Calculated properties

* InAlNSb in No. 156, neutral interstitial hydrogen atom, 36-atom cell, from the pure elements: LDA (remark: doubtful: it includes the strain energy of another functional's geometry) E_form -0.86 eV
* carborundum in No. 160, neutral interstitial lithium atom, under +2% of biaxial strain in the (111) plane, 54-atom cell, C-rich: LDA (remark: doubtful: it includes the strain energy of another functional's geometry) E_form 0.96 eV
* magnesium metasilicate in No. 155, neutral oxygen-site vacancy (next to 2 Mg and 2 Si), 40-atom cell, from the pure elements: MACE-MPA-0 (machine-learned potential) E_form 6.77 eV
* HfZr3O8 in No. 38, neutral interstitial lithium atom, 24-atom cell, from the pure elements: PBEsol E_form 1.67 eV
* ScInN2 in No. 123, neutral scandium-site vacancy, 32-atom cell, from the pure elements: MACE-MPA-0 (machine-learned potential) E_form 6.88 eV
* Sc2InN3 in I4/mmm, neutral In-on-Sc antisite, 30-atom cell, from the pure elements: PBEsol (remark: doubtful: it includes the strain energy of another functional's geometry) E_form 4.41 eV
* CdSnSeTe in No. 160, neutral tin-on-selenium antisite, 28-atom cell, from the pure elements: PBE E_form 1.30 eV
* InGa2AlO6 in No. 146, neutral aluminum-on-gallium antisite (site 1 of 2), 40-atom cell, from the pure elements: PBEsol E_form -2.80 eV
* Zn4TeSe3 in P-43m, neutral Se-on-Te antisite, 32-atom cell, from the pure elements: r²SCAN E_form -0.68 eV
* TiSn2S4Se2 in No. 156, neutral titanium interstitial, 36-atom cell, from the pure elements: r2SCAN+D3(BJ) E_form -1.88 eV
* SnSi4C5 in R3m, neutral Si-on-C antisite (site 2 of 5), 40-atom cell, from the pure elements: PBE (remark: doubtful: it includes the strain energy of another functional's geometry) E_form 4.55 eV
* Na2PdC2 in No. 164, neutral palladium-on-sodium antisite, under -2% of biaxial strain in the (0001) plane (on the ordered crystal's own axes), 30-atom cell, from the pure elements: optB86b-vdW E_form 2.35 eV
* C15 MgCu2, neutral interstitial oxygen atom, 24-atom cell, Cu-rich: SevenNet-l3i5 (machine-learned potential) E_form -1.79 eV
* Hf2PtNiGe2 in P-4m2, neutral Pt-on-Hf antisite, 24-atom cell, from the pure elements: PET-OMat-S (machine-learned potential) E_form 3.08 eV
* Zr2GeSiO8 in No. 115, neutral oxygen-site vacancy (next to 1 Ge and 1 Zr), 24-atom cell, from the pure elements: MACE-MPA-0 (machine-learned potential) E_form 4.40 eV
* Rh in Fm-3m, neutral B interstitial, 27-atom cell, from the pure elements: optB88-vdW (remark: doubtful: it includes the strain energy of another functional's geometry) E_form 0.37 eV